The etch step NF3(g) → F (on 1 Al) + NF2 (on 1 O), with the surface's O-Al and O-Al formed (NF3 breaking its N-F bond) on bare α-Al2O3(0001) (1.37 nm² cell) was studied in transition-state theory on r²SCAN+rVV10 (remark: not checked against measurements; a lower path may exist), where its log10 of the gas-surface reaction rate per open site in s⁻¹ at 1 Torr and 250 °C, gas phase as the initial state equals 4.1, its log10 of the gas-surface reaction rate per open site in s⁻¹ at 1 Torr and 600 °C, gas phase as the initial state equals 3.5, its log10 of the rate constant (s⁻¹) from the adsorbed state at 25 °C equals 7.6, its log10 of the rate constant (s⁻¹) from the adsorbed state at 250 °C equals 10.0 and its log10 of the rate constant (s⁻¹) from the adsorbed state at 600 °C equals 11.4.